{"formula": "BI3", "sg": "P6_3/m", "case": "P = 2 GPa", "xc": "HSE06+D3", "effective mass of electrons [m0]": 1.06}